Task: estimate the HSE06 on r2SCAN geometries result for a Ga atom (neighbours O at 1.85, 1.88, 1.92 and 2.22 Å; nearest metal Ga at 3.00 Å; 1.54 Å from the defect) with the most spin in its sphere at an O vacancy (charge +1; the missing O was bonded to 3 Ga; nearest metals Ga at 1.5 Å, Ga at 1.8 Å, Ga at 2.3 Å, Ga at 3.2 Å and Ga at 3.3 Å) in amorphous-phase Ga2O3 (remark: not checked against measurements; a learned potential made the glass; this method's Ga and In couplings were 30 to 70% too small in two measured radicals; the isotropic part lacks core polarization; this form is never the stable one in HSE06).
Answer: ⁶⁹Ga isotropic hyperfine coupling constant 1142 MHz, smallest-magnitude principal value of the ⁶⁹Ga hyperfine tensor 1090 MHz, ⁶⁹Ga hyperfine coupling Ayy (intermediate-magnitude principal value) 1092 MHz and ⁶⁹Ga HFC tensor principal value of greatest magnitude 1244 MHz

Task: estimate the HSE06 on r2SCAN geometries result for a Ga atom (neighbours O at 1.84, 1.85, 1.85 and 1.88 Å; nearest metal Zn at 2.92 Å; 2.62 Å from the defect) at interstitial H (charge 0; as H on metal; nearest metals Zn at 1.7 Å, Ga at 2.1 Å, Ga at 2.6 Å, In at 2.9 Å and In at 3.3 Å) in amorphous InGaZnO4 (cooled at 3 K/ps) (remark: a learned potential made the glass; the structure isn't a minimum in HSE06; this method's Ga and In couplings were 30 to 70% too small in two measured radicals; the isotropic part lacks core polarization; this form is never the stable one in HSE06).
Answer: ⁶⁹Ga isotropic hyperfine coupling constant -30.2 MHz, smallest-magnitude principal value of the ⁶⁹Ga hyperfine tensor -29.3 MHz, ⁶⁹Ga hyperfine coupling Ayy (intermediate-magnitude principal value) -30.5 MHz and ⁶⁹Ga HFC tensor principal value of greatest magnitude -30.9 MHz